Crystal, System, Theory, Remark, Result
Si32P4O74 supercell representing PSG with Si/P = 8, "reaction Si-O + H2S → Si-SH + H-O of one molecule with one Si-O bond, at a single Si–O bond (length 1.63 Å) picked for a low-lying product, the Si attacked having 4 O bonded and the O leaving having 2 Si, angled 137° to the bond, product structure", r2SCAN+rVV10, the glass is a bond-switching model, Si–O distance for the scissile bond (attacked to departing atom) 3.31 Å; distance of the molecule's sulfur atom from the attacked silicon atom 2.11 Å; r(S_mol···H_transferred) 5.08 Å; distance between the leaving O and the transferred H 0.97 Å
densified form of amorphous SiO2, "reaction Si-O + HCl → Si-Cl + H-O of one molecule with one Si-O bond, at a single Si–O bond (length 1.65 Å) picked for a low-lying product, the Si attacked having 4 O bonded and the O leaving having 2 Si, angled 123° to the bond, product structure", r2SCAN+rVV10, the glass is a bond-switching model, Si–O distance for the scissile bond (attacked to departing atom) 2.78 Å; distance of the molecule's chlorine atom from the attacked silicon atom 2.04 Å; r(Cl_mol···H_transferred) 2.90 Å; distance between the leaving O and the transferred H 0.97 Å
"SiOCN (amorphous, 11 at% H, model formula Si40O40N18C10H14)", "reaction Si-O + H2S → Si-SH + H-O of one molecule with one Si-O bond, in the cleavage product of an individual 1.63 Å Si–O bond chosen for a low-lying transition state, target Si bearing 4 O, departing O shared by 2 Si, bridging angle 156°", r2SCAN+rVV10, the glass is a bond-switching model, Si–O distance for the scissile bond (attacked to departing atom) 2.66 Å; distance of the molecule's sulfur atom from the attacked silicon atom 2.12 Å; r(S_mol···H_transferred) 3.63 Å; distance between the leaving O and the transferred H 0.97 Å
vitreous Si4O5N2, "reaction Si-O + HBr → Si-Br + H-O of one molecule with one Si-O bond, in the final state after cleaving one typical 1.61 Å bond of a 149° Si–O–Si bridge, attacked Si center with 3 O and 1 N ligands, leaving O linked to 2 Si", r2SCAN+rVV10, a learned potential made the glass; the attacked bond doesn't fully break, Si–O distance for the scissile bond (attacked to departing atom) 1.80 Å; distance of the molecule's bromine atom from the attacked silicon atom 2.54 Å; r(Br_mol···H_transferred) 3.70 Å; distance between the leaving O and the transferred H 1.01 Å
amorphous TiSi2O6, "reaction Si-O + NH3 → Si-NH2 + H-O of one molecule with one Si-O bond, at one 1.64 Å bond picked for a low transition state, with the attacked Si bonded to 4 O, and the leaving O to 1 Si and 1 Ti at an angle of 140° to the bond, with the molecule beside it, before it reacts", r2SCAN+rVV10, a learned potential made the glass; other bonds change too, Si–O distance for the scissile bond (attacked to departing atom) 1.64 Å; distance of the molecule's nitrogen atom from the attacked silicon atom 4.16 Å; r(N_mol···H_transferred) 1.02 Å; distance between the leaving O and the transferred H 4.24 Å
organosilica glass (SiCOH) with equimolar CH3 and Si (model composition Si22C22O33H66), "reaction Si-O + CH3OH → Si-OCH3 + H-O of one molecule with one Si-O bond, with the molecule sitting beside a single 1.63 Å bond picked because its product lies low, unreacted, with 4 O on the attacked Si and 2 Si on the leaving O at 128° to the bond", r2SCAN+rVV10, the glass is a bond-switching model, Si–O distance for the scissile bond (attacked to departing atom) 1.63 Å; distance of the molecule's oxygen atom from the attacked silicon atom 4.34 Å; r(O_mol···H_transferred) 0.97 Å; distance between the leaving O and the transferred H 2.96 Å
vitreous Hf2Si2O5N2, "reaction Si-O + HCl → Si-Cl + H-O of one molecule with one Si-O bond, one 1.61 Å bond screened for a low transition-state energy, first shell of attacked Si: 3 O and 1 N, of leaving O: 2 Si at 176° from the bond, molecule at the site but not yet reacted", r2SCAN+rVV10, a learned potential made the glass, Si–O distance for the scissile bond (attacked to departing atom) 1.61 Å; distance of the molecule's chlorine atom from the attacked silicon atom 3.83 Å; r(Cl_mol···H_transferred) 1.30 Å; distance between the leaving O and the transferred H 4.99 Å
"SiO2 (amorphous, Si:OH = 6:1, model formula Si36O75H6)", "reaction Si-O + H2S → Si-SH + H-O of one molecule with one Si-O bond, pre-reaction complex at a representative 1.61 Å Si–O bond, attacked Si coordinated by 4 O, leaving O by 2 Si at 150° to that bond", r2SCAN+rVV10, the glass is a bond-switching model, Si–O distance for the scissile bond (attacked to departing atom) 1.62 Å; distance of the molecule's sulfur atom from the attacked silicon atom 4.71 Å; r(S_mol···H_transferred) 1.34 Å; distance between the leaving O and the transferred H 3.58 Å